Computed values

When the gas-phase dissociative electron attachment e⁻ + IrCp(NH3) → IrCp⁻ + NH3 is calculated with B2GP-PLYP-D3(BJ)//ωB97X-D3(BJ) (remark: not checked against measurements), the E_th (thermochemical, 0 K) is 0.51 eV. When the gas-phase dissociative electron attachment e⁻ + BMe2Cl → BMeCl⁻ + CH3 is calculated with B2GP-PLYP-D3(BJ)//ωB97X-D3(BJ) (remark: not checked against measurements), the E_th (thermochemical, 0 K) is 3.88 eV. When the electron-induced dipolar dissociation of gaseous CF2Cl into F⁻ and CFCl⁺ is calculated with B2GP-PLYP-D3(BJ)//ωB97X-D3(BJ) (remark: not checked against measurements), the E_th (thermochemical, 0 K) is 10.63 eV. When the SiCl(PH3)⁺ + Cl + 2e⁻ channel in electron ionization of gaseous SiCl2(PH3) is calculated with r2SCAN-D4//ωB97X-D3(BJ) (remark: not checked against measurements), the E_th (thermochemical, 0 K) is 10.85 eV. When VO(OH)⁻ formation by electron attachment to gas-phase VO2(OH) with loss of a neutral oxygen atom is calculated with B2GP-PLYP-D3(BJ)//ωB97X-D3(BJ) (remark: not checked against measurements), the E_th (thermochemical, 0 K) is 5.13 eV. When the gas-phase dissociative ionization e⁻ + CCl2Br2 → CClBr2⁺ + Cl + 2 e⁻ is calculated with CCSD(T)//ωB97X-D3(BJ), the E_th (thermochemical, 0 K) is 10.79 eV. We ran r2SCAN-D4//ωB97X-D3(BJ) on the gas-phase dissociative electron attachment e⁻ + Nb(NtBu)H → NbH + NtBu⁻ (remark: not checked against measurements) and found that its E_th (thermochemical, 0 K) is 4.96 eV. When the gas-phase dissociative ionization e⁻ + n-C6H14 → CH3CH2CH2CH2CH2⁺ (rearranged) + CH3 + 2 e⁻ (parent molecule: hexane) is calculated with PBE0-D3(BJ)//ωB97X-D3(BJ), the E_th (thermochemical, 0 K) is 10.58 eV. We ran ωB97M-V//ωB97X-D3(BJ) on the gas-phase dissociative ionization e⁻ + Pt(CO)2(OH2) → Pt(CO)(OH2) + CO⁺ + 2 e⁻ (remark: not checked against measurements) and found that its E_th (thermochemical, 0 K) is 15.07 eV. We ran CCSD(T)//ωB97X-D3(BJ) on the gas-phase dissociative ionization e⁻ + AlH2(OEt) → AlH2⁺ + OEt + 2 e⁻ (remark: not checked against measurements; a structure keeps a stray imaginary mode) and found that its E_th (thermochemical, 0 K) is 12.11 eV. We ran r2SCAN-D4//ωB97X-D3(BJ) on the gas-phase dissociative ionization e⁻ + IrCl(OH) → IrCl⁺ + OH + 2 e⁻ (remark: not checked against measurements) and found that its E_th (thermochemical, 0 K) is 13.03 eV. We ran CCSD(T)//ωB97X-D3(BJ) on the gas-phase dissociative electron attachment e⁻ + WCl3Br → WCl3 + Br⁻ (remark: not checked against measurements) and found that its E_th (thermochemical, 0 K) is -0.13 eV. We ran B2GP-PLYP-D3(BJ)//ωB97X-D3(BJ) on the gas-phase dissociative electron attachment e⁻ + GeMe3(OCH2CF3) → GeMe2(OCH2CF3)⁻ + CH3 (remark: not checked against measurements) and found that its E_th (thermochemical, 0 K) is 1.49 eV. When the SnF3⁺ + Br + 2e⁻ channel in electron ionization of gaseous SnF3Br is calculated with CCSD(T)//ωB97X-D3(BJ) (remark: not checked against measurements), the E_th (thermochemical, 0 K) is 13.20 eV. We ran ωB97M-V//ωB97X-D3(BJ) on the gas-phase dissociative ionization e⁻ + SnMe(SiH3) → SnMe⁺ + SiH3 + 2 e⁻ (remark: not checked against measurements) and found that its E_th (thermochemical, 0 K) is 8.92 eV. When the gas-phase dissociative electron attachment e⁻ + SiF2(SMe) → SiF(SMe)⁻ + F is calculated with CCSD(T)//ωB97X-D3(BJ) (remark: not checked against measurements), the E_th (thermochemical, 0 K) is 4.08 eV. When the electron-induced dipolar dissociation of gaseous CH2ClI into Cl⁻ and CH2I⁺ is calculated with CCSD(T)//ωB97X-D3(BJ) (remark: not checked against measurements), the E_th (thermochemical, 0 K) is 8.04 eV. When the electron-induced dipolar dissociation of gaseous TiCl4(PH3) into Cl⁻ and TiCl3(PH3)⁺ is calculated with ωB97M-V//ωB97X-D3(BJ) (remark: not checked against measurements), the E_th (thermochemical, 0 K) is 7.18 eV. When the gas-phase dissociative ionization e⁻ + LiMe → Li⁺ + CH3 + 2 e⁻ is calculated with B2GP-PLYP-D3(BJ)//ωB97X-D3(BJ) (remark: not checked against measurements), the E_th (thermochemical, 0 K) is 7.38 eV. We ran r2SCAN-D4//ωB97X-D3(BJ) on the gas-phase ion-pair formation e⁻ + GeHMeCl → GeHCl⁻ + CH3⁺ + e⁻ (remark: not checked against measurements) and found that its E_th (thermochemical, 0 K) is 10.49 eV. When the gas-phase ion-pair formation e⁻ + (COF)2 → FCO⁺ + FCO⁻ (much stretched) + e⁻ (parent molecule: oxalyl fluoride) is calculated with r2SCAN-D4//ωB97X-D3(BJ) (remark: not checked against measurements), the E_th (thermochemical, 0 K) is 10.85 eV. When the gas-phase dissociative electron attachment e⁻ + Si(nPr)Cl2 → Si(nPr)Cl⁻ + Cl is calculated with r2SCAN-D4//ωB97X-D3(BJ) (remark: not checked against measurements), the E_th (thermochemical, 0 K) is 2.59 eV. When the gas-phase dissociative electron attachment e⁻ + Sr(OH)2 → Sr(OH) + OH⁻ is calculated with ωB97M-V//ωB97X-D3(BJ) (remark: not checked against measurements), the E_th (thermochemical, 0 K) is 2.81 eV. When the CF3CCF2 + F⁻ channel of DEA to gaseous C3F6 (parent molecule: hexafluoropropene) is calculated with CCSD(T)//ωB97X-D3(BJ) (remark: not checked against measurements), the E_th (thermochemical, 0 K) is 1.76 eV.